Simulation summary

Task: estimate the GGA-PBEsol result for InAl2NAs2 [P3m1, trigonal].
Answer: lowest optical phonon frequency at Γ (imaginary shown as negative) 52.23 1/cm

Q: What does GGA-PBEsol give for Sc5Si2Te2 [Cmce]?
A: The lowest optical phonon frequency at Γ (imaginary shown as negative) is 61.43 1/cm.

Q: What does PET-OMat-S (machine-learned potential) give for Ti4VIr3 [I4/mmm]?
A: The lowest optical phonon frequency at Γ (imaginary shown as negative) is 120.0 1/cm.

Q: What does PET-OMat-S (machine-learned potential) give for Y3Cu2In3 [P-62m]?
A: The lowest optical phonon frequency at Γ (imaginary shown as negative) is 74.06 1/cm.

Task: estimate the SevenNet-l3i5 (machine-learned potential) result for YPt2Al [R-3m, rhombohedral].
Answer: lowest optical phonon frequency at Γ (imaginary shown as negative) 84.59 1/cm

Task: estimate the EAM (force field) result for Fe2PtPdNi2 [P4/mmm, tetragonal] (remark: doubtful: it relaxed to a cell whose proportions differ from the given one's by over 8%).
Answer: lowest optical phonon frequency at Γ (imaginary shown as negative) 83.65 1/cm

Q: What does GGA-PBEsol give for Ca6Pd2Ge [P-62m]?
A: The lowest optical phonon frequency at Γ (imaginary shown as negative) is 38.10 1/cm.

Q: What does GGA-PBEsol give for Zr2TaMoC4 [R3m]?
A: The lowest optical phonon frequency at Γ (imaginary shown as negative) is 105.8 1/cm.

Task: estimate the MACE-MPA-0 (machine-learned potential) result for VPd2Au [R3m].
Answer: lowest optical phonon frequency at Γ (imaginary shown as negative) 37.78 1/cm

Task: estimate the SevenNet-l3i5 (machine-learned potential) result for YMoN3 [Pmc21].
Answer: lowest optical phonon frequency at Γ (imaginary shown as negative) 70.16 1/cm

Q: What does PET-MAD-S 1.6 (machine-learned potential) give for CaLa2Ru [C2/m, monoclinic]?
A: The lowest optical phonon frequency at Γ (imaginary shown as negative) is 48.33 1/cm.

Task: estimate the PET-OMAD-S (machine-learned potential) result for YZnGa3 [I4mm, tetragonal].
Answer: lowest optical phonon frequency at Γ (imaginary shown as negative) 32.71 1/cm

Q: What does PET-OMAD-S+D3(BJ) (machine-learned potential) give for In4GaAs3Sb2 [Cm, monoclinic]?
A: The lowest optical phonon frequency at Γ (imaginary shown as negative) is 37.01 1/cm.

Task: estimate the PET-OMAD-S (machine-learned potential) result for CdZn4Se2Te3 [Cm].
Answer: lowest optical phonon frequency at Γ (imaginary shown as negative) 40.07 1/cm

Q: What does MACE-MPA-0+D3(BJ) (machine-learned potential) give for HgAsP [R3m]?
A: The lowest optical phonon frequency at Γ (imaginary shown as negative) is 17.12 1/cm.

Q: What does GGA-PBEsol give for Ga5AlN3As3 [P31m, trigonal]?
A: The lowest optical phonon frequency at Γ (imaginary shown as negative) is 74.74 1/cm.

Q: What does GGA-PBEsol give for In5P3As2 [R-3m]?
A: The lowest optical phonon frequency at Γ (imaginary shown as negative) is 51.20 1/cm.

Q: What does GGA-PBEsol give for V2NiSi2 [C2/m, monoclinic]?
A: The lowest optical phonon frequency at Γ (imaginary shown as negative) is 131.3 1/cm.

Q: What does r²SCAN give for Rh3Ni [Pmmm, orthorhombic]?
A: The lowest optical phonon frequency at Γ (imaginary shown as negative) is 125.3 1/cm.

Q: What does GGA-PBEsol give for Mg6AuGa [I4/mmm, tetragonal]?
A: The lowest optical phonon frequency at Γ (imaginary shown as negative) is 11.51 1/cm.

Q: What does GGA-PBEsol give for Mg3AgCu2 [P4/mmm, tetragonal]?
A: The lowest optical phonon frequency at Γ (imaginary shown as negative) is 90.19 1/cm.

Task: estimate the EAM (force field) result for Ti13Ni2 [P-1, triclinic].
Answer: lowest optical phonon frequency at Γ (imaginary shown as negative) 74.97 1/cm

Q: What does GGA-PBEsol give for Mg2TaN3 [C2/m, monoclinic]?
A: The lowest optical phonon frequency at Γ (imaginary shown as negative) is 51.79 1/cm.

Q: What does SevenNet-l3i5 (machine-learned potential) give for Ru3Rh3Co2 [R-3m]?
A: The lowest optical phonon frequency at Γ (imaginary shown as negative) is 44.71 1/cm.